Computed values

Task: estimate the TASK result for interstitial O near the interface of Al2O3 on cation-terminated In0.5Ga0.5As(001) (0.7 Å into the In0.5Ga0.5As from interface 2, the lower cation-terminated (001) face of In0.5Ga0.5As against Al2O3, bonded to 1 Al + 1 Ga + 1 In at charge 0, bonded to 1 Al + 1 Ga at charge -2) (remark: one site in one model; one charge is only metastable; the defect moves or rebonds away from this site; the same calculation in HSE06 missed its lab check).
Answer: (0/-1) charge transition level above the VBM of In0.5Ga0.5As 1.13 eV